First-principles data

Within LDA + Kubo-Greenwood on PBEsol geometries, randomly distributed O interstitials in TiSi2 (No. 63) (3.0 per 100 lattice sites, begun on the site that a later DFT search found, atoms at rest, averaged over directions) (remark: not checked against measurements; the extrapolation to zero broadening is over 20% unsure) is found to have a residual resistivity of 74.2 μΩ cm and a residual resistivity per defect concentration of 24 μΩ cm per % of sites.
A random distribution of W on the Rh sublattice of Rh (No. 225) (2.9 defects per 100 lattice sites, static lattice, directionally averaged) was studied in r2SCAN + Kubo-Greenwood on PBEsol geometries, where its residual resistivity equals 7.1 μΩ cm and its residual resistivity per defect concentration equals 2.5 μΩ cm per % of sites.
Within PBEsol + Kubo-Greenwood, a random distribution of Rh on the Al sublattice of Al (No. 225) (2.9 defects per 100 lattice sites, static lattice, directionally averaged) is found to have a residual resistivity of 9.6 μΩ cm and a residual resistivity per defect concentration of 3.3 μΩ cm per % of sites.
Co35Ta65 in the amorphous state (melt-quenched, FM initial guess, clamped nuclei, spin channels combined in parallel) was studied in r2SCAN + Kubo-Greenwood on PBEsol geometries (remark: the same calculation in PBEsol missed its lab check on glasses; spin mixing could raise it; this functional tends to overestimate metals' moments; a learned potential made the glass), where its residual resistivity equals 149 μΩ cm.